Computed values

## La$_{12}$CoNi$_{9}$Ir$_{2}$Al$_{12}$ in #6
r2SCAN+rVV10 results
heat of formation: -0.55 eV atom⁻¹

## Nd$_{7}$B$_{8}$C$_{8}$Te$_{2}$SeS$_{2}$ in #1
r2SCAN+rVV10 results
heat of formation: -0.95 eV atom⁻¹